crystal  space group  system  functional  remark  result  experimental value
Ru3V  P6_3/mmc  -  DFT-r2SCAN  -  electronic density of states near the Fermi level (within about 0.2 eV) 1.322 states/eV per atom  -
InMgRu  Amm2  biaxially strained by -2.4% in the (001) plane  LDA+SOC  doubtful: the average over energy may be far from the value at the Fermi level itself, and can even change the other way  electronic density of states near the Fermi level (within about 0.2 eV) 0.466 states/eV per atom  -
Ag9Cu  C2/m  +1% axial strain in the [001] direction  DFT-PBEsol  -  electronic density of states near the Fermi level (within about 0.2 eV) 0.245 states/eV per atom; E_strain 0.399 meV per atom; longitudinal stress in uniaxial tension (+) or compression (−) 0.843 GPa  -
WZr4  I4/m  -  DFT-PBEsol  -  electronic density of states near the Fermi level (within about 0.2 eV) 1.227 states/eV per atom; shear modulus (VRH average) 41.64 GPa; aggregate Young's modulus Y (VRH) 110.5 GPa; elastic stiffness constant C11 154.9 GPa; elastic stiffness constant C12 79.73 GPa; elastic stiffness constant C13 73.77 GPa  -
α′-Ag3In  -  uniaxial [110] strain of +2.4%, laterally clamped  DFT-HSE06  -  electronic density of states near the Fermi level (within about 0.2 eV) 0.250 states/eV per atom; avg. Fermi velocity v_F 14.50 10⁵ m/s  -
ordered YAs0.5Sb0.5  R-3m  -  revTPSS  -  electronic density of states near the Fermi level (within about 0.2 eV) 0.145 states/eV per atom  -
Ge2IrPdRu4  P-4m2  using the Fe4IrPdGe2 cell parameters  DFT-PBEsol  -  electronic density of states near the Fermi level (within about 0.2 eV) 0.665 states/eV per atom  -
K2N2F  C2/m  -  DFT (LDA)  -  electronic density of states near the Fermi level (within about 0.2 eV) 0.461 states/eV per atom  -
BiLa4SbSe2  P2/m  -  DFT-PBEsol  -  electronic density of states near the Fermi level (within about 0.2 eV) 0.473 states/eV per atom; shear modulus (VRH average) 33.98 GPa; aggregate Young's modulus Y (VRH) 86.72 GPa; VRH Poisson's ratio 0.276; polycrystalline longitudinal sound velocity 3.949 km s⁻¹; transverse sound velocity v_t of the polycrystalline aggregate 2.196 km s⁻¹  -
Ru3Si3Ti2W  Amm2  using the Zr2WRu3Si3 cell parameters  DFT-r2SCAN  -  electronic density of states near the Fermi level (within about 0.2 eV) 0.669 states/eV per atom  -
SeTe  C2/m  +2% biaxial strain in the (001) plane  optPBE-vdW  -  electronic density of states near the Fermi level (within about 0.2 eV) 0.371 states/eV per atom; avg. Fermi velocity v_F 6.994 10⁵ m/s; E_strain 3.766 meV per atom; avg. in-plane stress (+ = tension) 0.886 GPa  -
Al4PtRu2  R-3m  -  DFT-PBEsol  -  electronic density of states near the Fermi level (within about 0.2 eV) 0.423 states/eV per atom; shear modulus (VRH average) 69.68 GPa; aggregate Young's modulus Y (VRH) 184.5 GPa; elastic stiffness constant C11 298.5 GPa; elastic stiffness constant C12 127.0 GPa; elastic stiffness constant C13 118.0 GPa  -
Pt3V  I4/mmm  using the VAg3 cell parameters  DFT (LDA)  -  electronic density of states near the Fermi level (within about 0.2 eV) 1.045 states/eV per atom; avg. Fermi velocity v_F 2.664 10⁵ m/s; spin polarization around the Fermi energy 24.13 %; highest spin moment of any atom 0.430 μ_B; MAE per atom (> 0 for easy axis) 0.022 meV per atom; magnetocrystalline anisotropy constant K (K > 0 for an easy axis) 0.225 MJ/m³  unstrained Pt3V (phase not stated): ordered moment 1 μB (for V, 1.7 K, atomically ordered)
AgCuSe3  C2  -  DFT-PBEsol  -  electronic density of states near the Fermi level (within about 0.2 eV) 0.527 states/eV per atom  -
MoRu2  C2/m  -  WC  -  electronic density of states near the Fermi level (within about 0.2 eV) 0.840 states/eV per atom  -
C4HfNbTaW  Cm  -1.5% axial strain in the [001] direction  DFT-r2SCAN  -  electronic density of states near the Fermi level (within about 0.2 eV) 0.295 states/eV per atom; E_strain 4.095 meV per atom; longitudinal stress in uniaxial tension (+) or compression (−) -7.805 GPa  -
BaSiZn  P6_3/mmc  biaxially strained by -1.2% in the (10-10) plane  AM05  -  electronic density of states near the Fermi level (within about 0.2 eV) 0.293 states/eV per atom  -
Ge2Pd2PtSiTi3  Amm2  uniaxial [001] strain of +3%, laterally clamped  DFT-r2SCAN  -  electronic density of states near the Fermi level (within about 0.2 eV) 0.484 states/eV per atom; E_strain 10.98 meV per atom; longitudinal stress in uniaxial tension (+) or compression (−) 7.580 GPa  -
Ag2CuAl3  P4/mmm  -  optB88-vdW  -  electronic density of states near the Fermi level (within about 0.2 eV) 0.362 states/eV per atom  -
Sc5Ag4Cd  P4/mmm  on the lattice of Sc5Ag4In  DFT (LDA)  -  electronic density of states near the Fermi level (within about 0.2 eV) 0.942 states/eV per atom  -
Zr3Rh2PdAl3  P-62m  -  r2SCAN-L  -  electronic density of states near the Fermi level (within about 0.2 eV) 0.492 states/eV per atom  -
CoFe  Pmma  -  DFT-PBEsol  not the ground state  electronic density of states near the Fermi level (within about 0.2 eV) 1.764 states/eV per atom; avg. Fermi velocity v_F 2.158 10⁵ m/s; spin polarization around the Fermi energy 42.60 %; highest spin moment of any atom 0.875 μ_B  CoFe (Pm-3m): ordered moment 2.8 μB (for Fe, ordered alloy, approximate, neutron diffraction and magnetization)
PtAl5  P-3m1  -  DFT-HSE06  -  electronic density of states near the Fermi level (within about 0.2 eV) 0.295 states/eV per atom  -
CoMnNbSi2  I-4m2  -  DFT (LDA)  not the ground state  electronic density of states near the Fermi level (within about 0.2 eV) 1.017 states/eV per atom; spin polarization around the Fermi energy -49.61 %; highest spin moment of any atom 1.266 μ_B  -